Simulation summary

When orthorhombic Li2TiSe3 in Imm2 is calculated with DFT-PBEsol, the wavenumber of the lowest-lying optical phonon at the Brillouin zone centre (negative if imaginary) is 51.59 cm^-1, the ⟨ε∞⟩ is 5.699 and the orientationally averaged refractive index in the long-wavelength limit is 2.387.
When tetragonal TaVPd2Si4 in P4/mmm is calculated with PBEsol+DMFT, the largest local d moment surviving at long times in the paramagnet is 0.285 μ_B, the maximum short-time (τ = 0) d-shell moment is 1.857 μ_B and the quasiparticle mass enhancement is 1.106.
We ran HSE12s on CaSrSi in F-43m and found that its wavenumber of the lowest-lying optical phonon at the Brillouin zone centre (negative if imaginary) is 159.2 cm^-1.
We ran MACE-MPA-0 (machine-learned potential) on herzenbergite (SnS) (biaxially strained by +3% in the (001) plane, cell otherwise fixed) (remark: without LO-TO splitting) and found that its highest-frequency Γ mode without LO–TO splitting is 293 cm^-1.
We ran TASK on rhombohedral CaNbO3 in R-3c and found that its 589 nm reflectivity is 51.07 %, its refractive index n (λ = 589 nm) is 0.309, its extinction coefficient κ (λ = 589 nm) is 0.902, its refractive index n (λ = 193 nm) is 2.428 and its extinction coefficient κ (λ = 193 nm) is 1.096.
When monoclinic Cu2GeS3 (+0.8% [001] uniaxial strain) is calculated with DFT-r2SCAN (remark: without LO-TO splitting), the highest-frequency Γ mode without LO–TO splitting is 396 cm^-1.
We ran HSE06+D3(BJ) on CH2N4 in P1 (at 6 GPa) and found that its cell volume per atom is 8.3 Å³ per atom.
We ran DFT-HSE06 on orthorhombic MnAlF5 in Immm (biaxially strained by +2.4% in the (100) plane, cell otherwise fixed) and found that its nearest-neighbor distance averaged over all atoms is 1.857 Å, its minimum first-shell coordination distance d_min of F is 1.800 Å and its largest F–ligand distance in the first coordination shell is 2.082 Å.